Computed values

LDA predicts that the (0001) surface of Ni3Sn in P63/mmc (4.2 Å film) has a workfunction of 4.82 eV.
PBE gives the (100) facet of Ru2 Ta1 Ti1 in Pmma, No. 51 (6.7 Å film) (remark: doubtful) an electronic density of states near the Fermi level (within about 0.2 eV) of 0.893 states/eV per atom.
PW91 gives the (010) surface of IrNiGe2 in P21/m (5.4 Å film) a workfunction of 4.54 eV.
PBE predicts that Ga2Al2SbAs3 in Cm has an average distance between Sb and its 4 nearest neighbours of 2.637 Å and an average distance between As and its 4 nearest neighbours of 2.509 Å.
LDA predicts that the (010) facet of Bi3 Sb1 Se1 Te5 in Cm, No. 8 (4.3 Å film) has a calculated direct band gap of 0.976 eV.
optB88-vdW predicts that the (110) facet of zinc tin antimonide in I-42d, No. 122 (8.9 Å film) has a valence band maximum below the vacuum level of 4.59 eV.
When SiO2 (phase not stated) is measured, the electron affinity is 0.9 eV. PBE gives the (110) facet of orthorhombic tridymite (silica) in C2221, No. 20 (13.2 Å film) an EA of 4.93 eV.
PET-OMat-S (machine-learned potential) predicts that C-site B (B_C) (next to 1 Si and 3 Ti) in C2 Si1 Ti1 in R3m, No. 160 (1 in 14) has a substitutional energy of 2.16 eV.